Simulation summary

[transition-state theory on r²SCAN+rVV10] clean tungsten (110) surface, reaction MoCl5 → MoCl4* + Cl* at a full inhibitor layer of butyltrihydroxysilane (bound by Si(nBu)(OH)3 → SiC4H11O3* + ½ H2; 5.4 per nm²), 10 Pa gas pressure, 1.48 nm² cell (remark: not checked against measurements; each molecule is taken to wait as the bound ion; from a constrained structure, not a true saddle; the adsorbed precursor is ionized, so this holds only at about one per cell; the inhibitors move aside, over an unknown barrier; with estimated vibrations): log10 of the prefactor of the reaction from the adsorbed state in s⁻¹ at 400 °C = 11.4, lg(k/s⁻¹) for the reaction starting from the adsorbed state, 400 °C = -28.8
[transition-state theory on r²SCAN+rVV10] amorphous Si3N4 with 4.3×10¹⁴ cm⁻² NH2 and 4.3×10¹⁴ cm⁻² NH, reaction [C5H9O2]* + HfCp(NMe2)3 → NMe2* + [C5H9O2]Hf(C5H5)(NMe2)2 (HfCp(NMe2)3 = (cyclopentadienyl)tris(dimethylamido)hafnium) at a full inhibitor layer of pivalic acid (bound by tBuCOOH + NH2* → C5H9O2* + NH3; 3.4 per nm²), less one molecule per cell,, 10 Pa gas pressure, 1.16 nm² cell (remark: not checked against measurements; from a constrained structure, not a true saddle; its edge-sharing tetrahedra may be unusually reactive; one patch of a glass that a learned potential made; the slab has a lower form; with estimated vibrations): log10 of the prefactor of the reaction from the adsorbed state in s⁻¹ at 250 °C = 11.0, lg(k/s⁻¹) for the reaction starting from the adsorbed state, 250 °C = -31.5